Calculated properties

Calculations on the (10-10) surface of AgCl (space group P63mc) (10.9 Å film) with SevenNet-l3i5 (machine-learned potential) yield a surface energy σ of 0.10 J/m^2.

With DFT (LDA), we obtain for the Al3PAsSb(11-20) surface (space group P3m1) (6.2 Å film) (remark: doubtful: it includes the strain energy of another functional's geometry) a surface energy σ of 0.86 J/m^2.

With DFT (PBE), we obtain for the Zn2PI(11-20) surface (space group R3m) (4.0 Å film) (remark: doubtful: it includes the strain energy of another functional's geometry) a surface energy σ of 0.19 J/m^2.

With CHGNet 0.3.0 (machine-learned potential), we obtain for the (001) surface of Cs2Se (space group Pnma) (21.4 Å film) a surface energy σ of 0.06 J/m^2.

Calculations on the (110) surface of Mo (space group Im-3m) (17.9 Å film) with DFT (PBE) yield a surface energy σ of 2.90 J/m^2. When Mo (Im-3m) is measured, the mean surface energy is 2.6 J/m².

With DFT (r2SCAN), we obtain for the Mg3SSeTe(11-20) surface (space group P3m1) (4.2 Å film) (remark: doubtful: it includes the strain energy of another functional's geometry) a surface energy σ of 0.39 J/m^2.

With MACE-MPA-0 (machine-learned potential), we obtain for a (0 0 1)-oriented surface of CsI3 (caesium triiodide) (space group Pnma) (5.2 Å film) a surface energy σ of 0.06 J/m^2.

With DFT (PBEsol), we obtain for the (110) surface of MnCoSn2 (space group Fm-3m) (6.7 Å film) (remark: not the ground state) a surface energy σ of 0.50 J/m^2.

With revPBE, we obtain for the (11-20) surface of MgCdZn2S4 (space group P3m1) (9.8 Å film) (remark: doubtful: it includes the strain energy of another functional's geometry) a surface energy σ of 0.35 J/m^2.

With WC, we obtain for the (010) surface of gamma-CsPbI3 (space group Pnma) (4.9 Å film) (remark: doubtful: it includes the strain energy of another functional's geometry) a surface energy σ of 0.15 J/m^2.

Calculations on the In5GaN6(10-10) surface (space group P31m) (5.2 Å film) with PET-OMAD-S (machine-learned potential) yield a surface energy σ of 1.51 J/m^2.

Calculations on the TiTaGe2Si2(1 1 0) surface (space group F222) (6.3 Å film) with DFT (PBEsol) yield a surface energy σ of 1.97 J/m^2.

With DFT (r2SCAN), we obtain for the (001) surface of anatase HfO2 (space group I41/amd) (5.2 Å film) (remark: doubtful: it includes the strain energy of another functional's geometry) a surface energy σ of 1.45 J/m^2.

Calculations on a (0 0 1)-oriented surface of CdO (cadmium(II) oxide) (space group Fm-3m) (11.9 Å film) with PBE+D3 (remark: doubtful: it includes the strain energy of another functional's geometry) yield a surface energy σ of 0.86 J/m^2. In the lab, CdO (Fm-3m) shows a mean surface energy of 0.5 J/m² (rough surface enthalpy from heat of dissolution of powder, heat of solution calorimetry).

With DFT (PBE), we obtain for the Co2ZrSi2(1 0 0) surface (space group I4/mmm) (5.6 Å film) (remark: doubtful: it includes the strain energy of another functional's geometry) a surface energy σ of 2.55 J/m^2.

With PBE+D3(BJ), we obtain for the (11-20) surface of Al2AsBi (space group R3m) (6.4 Å film) (remark: doubtful: it includes the strain energy of another functional's geometry) a surface energy σ of 0.66 J/m^2.